Simulation summary

Formula  Space group  Theory  Result
Cs2LiMo3F12  No. 166  r²SCAN+U  electric field gradient V_zz at Cs 2.45 ×10²¹ V/m²; asymmetry parameter of the electric field gradient at Cs 0.00; unsigned quadrupole coupling constant (QCC) of Cs 0.203 MHz; highest pure quadrupole resonance frequency of cesium 0.043 MHz; electric field gradient V_zz at Li 0.027 ×10²¹ V/m²; asymmetry parameter of the electric field gradient at Li 0.00
NbMo7  No. 123  r²SCAN  N(E_F) 0.44 per eV per atom
CaMoB4  P6/mmm  r²SCAN  ω_p 4.63 eV; square root of the mean-square Fermi velocity 6.49 ×10⁵ m/s; ρλ 15.2 ×10⁻¹⁶ Ω m²; minimum plasma energy ħω_p 2.58 eV; maximum Drude plasma frequency 5.37 eV; ρλ along the most favorable axis 11.5 ×10⁻¹⁶ Ω m²
La4Pd3Cu  No. 25  r²SCAN  hyperbolic bandwidth 0.00 eV; interband ε_2 averaged over 800–2500 nm 26
C32H32N2  No. 2  r²SCAN+rVV10  computed smallest valence-to-conduction band separation at the same k-point 2.59 eV
V6MnRh  No. 38  r²SCAN  volume 13 Å³ per atom
Mg2PdGa  No. 11  r²SCAN  N(E_F) 0.30 per eV per atom
ordered Mg0.5Cd0.5Te0.5Se0.5  No. 24  r²SCAN+rVV10  shear modulus 14.3 GPa; Young's modulus 38.9 GPa; Poisson's coefficient ν 0.36; density 4.68 g cm⁻³; bulk modulus (K) 45.5 GPa; universal anisotropy index A^U 1.1